| Crystal | Symmetry | Case | Theory | Work function [eV] |
|---|---|---|---|---|
| CaRhP (calcium rhodium phosphide) | No. 109 | (100) face, slab thickness = 8.2 Å | LDA | 3.12 |
| Nb4Ru5Ir | P-1 | (100) surface, 8.9 Å film | r²SCAN-L | 4.14 |
| intermetallic ScZrRuIr | No. 216 | (110) face, slab thickness = 9.1 Å | r²SCAN+SOC | 4.23 |
| Sc3SnO (scandium tin oxide) | No. 127 | (100) face, slab thickness = 6.2 Å | HSE | 2.63 |
| Nb3Si2 (niobium silicide) | No. 127 | (101) face, slab thickness = 6.2 Å | r²SCAN | 3.82 |
| Pd4AuIn | C2/m | (010) surface, 7.8 Å film | HSE | 4.83 |
| HfNbCSn | P-3m1 | (11-20) surface, 6.5 Å film | GGA-PBEsol | 3.76 |
| VCo2NiSi5 (vanadium cobalt nickel silicide) | No. 44 | (100) face, slab thickness = 3.7 Å | GGA-PBEsol | 4.64 |
| intermetallic Y3AgZn2 | No. 123 | (101) face, slab thickness = 6.7 Å | GGA-PBEsol | 3.40 |
| intermetallic SrMgAu5 | No. 119 | (100) face, slab thickness = 7.1 Å | r²SCAN | 4.36 |
| intermetallic Ru3RhAl4 | No. 123 | (110) face, slab thickness = 10.5 Å | r²SCAN | 4.78 |
| intermetallic Ta2W5 | No. 166 | (0001) face, slab thickness = 19.3 Å | r²SCAN+SOC | 4.24 |